Formula	Symmetry	Case	Method	Remark	Result	expt.
ordered AlP0.5As0.5	P-4m2, tetragonal	Te_P defect, 1 in every 8 substituted	LDA	-	calculated widest gap in the density of states around E_F 1.307 eV; calculated E_LUMO − E_HOMO 0.000 eV	-
MgCdZnO3	Cm	neutral O vacancy (next to 2 Cd, 1 Mg and 1 Zn), 36-atom cell	HSE06@PBE	-	calculated widest gap in the density of states around E_F 2.301 eV; calculated E_LUMO − E_HOMO 2.301 eV	-
Na2LiGaAs2	Cmce	Ge substituting for As (site 1 of 2), 1 in 8	HSE06	doubtful: a missing or small moment may come from starting with too little spin, or none	calculated widest gap in the density of states around E_F 0.950 eV; calculated E_LUMO − E_HOMO 0.000 eV; net magnetic moment of the simulation cell (spin only) 0.000 μ_B; largest atomic spin magnetic moment 0.000 μ_B	-
GaAl2BP4	Pm, monoclinic	-	PBE0@PBE	-	calculated widest gap in the density of states around E_F 2.280 eV; calculated E_LUMO − E_HOMO 2.280 eV	-
c-Si	-	As_Si defect, 1 in every 54 substituted	LDA	-	calculated widest gap in the density of states around E_F 0.361 eV; calculated E_LUMO − E_HOMO 0.000 eV	undoped Si (diamond, Fd-3m): band gap 1.11 eV (298 K)
Al2AsPO8	I-4, tetragonal	Cd_Al defect, 1 in every 4 substituted	PBE+D3	-	calculated widest gap in the density of states around E_F 4.106 eV; calculated E_LUMO − E_HOMO 0.000 eV	-
spinel MgIn2O4	-	neutral V_In defect, 28 atoms per supercell	PBE+D3(BJ)	-	calculated widest gap in the density of states around E_F 1.574 eV; calculated E_LUMO − E_HOMO 0.000 eV	-
cadmium manganese telluride Cd3Mn2Te5	Cm, monoclinic	Bi_Te defect (site 3 of 5), 1 in every 15 substituted	PBE0	-	calculated widest gap in the density of states around E_F 0.578 eV; calculated E_LUMO − E_HOMO 0.000 eV; net magnetic moment of the simulation cell (spin only) 29 μ_B; largest atomic spin magnetic moment 4.528 μ_B	-
cadmium arsenide CdAs2	I4122, tetragonal	Si_As defect, 1 in every 16 substituted	LAK	-	calculated widest gap in the density of states around E_F 0.922 eV; calculated E_LUMO − E_HOMO 0.000 eV	undoped CdAs2 (tetragonal, I4122): band gap 1.0 eV
LiPF6	R-3, rhombohedral	at a (0001) biaxial strain of +3%, indices referred to the ordered structure's axes	PBEsol	-	calculated widest gap in the density of states around E_F 7.406 eV; calculated E_LUMO − E_HOMO 7.406 eV	-
calcium sulfide CaS	I4/mmm, tetragonal	(001) biaxial strain, ε_∥ = -1.5%	PBEsol	-	calculated widest gap in the density of states around E_F 2.195 eV; calculated E_LUMO − E_HOMO 2.195 eV	unstrained CaS (Fm-3m): band gap 4.4 eV
orthorhombic BaCl2	Pnma	-	r2SCAN	-	calculated widest gap in the density of states around E_F 5.572 eV; calculated E_LUMO − E_HOMO 5.572 eV	-
Li2Be2GeS	P4mm	neutral Be-on-Ge antisite, 24-atom cell	LDA	-	calculated widest gap in the density of states around E_F 0.359 eV; calculated E_LUMO − E_HOMO 0.000 eV	-
ordered Hf0.25Zr0.75O2	P-42m, tetragonal	-	PBE	-	calculated widest gap in the density of states around E_F 4.168 eV; calculated E_LUMO − E_HOMO 4.168 eV	-
Al8Se5S3	P3m1	-	LDA	-	calculated widest gap in the density of states around E_F 1.082 eV; calculated E_LUMO − E_HOMO 1.082 eV	-
WSeTe	Pm, monoclinic	-	HSE06@PBE	-	calculated widest gap in the density of states around E_F 1.208 eV; calculated E_LUMO − E_HOMO 1.208 eV	-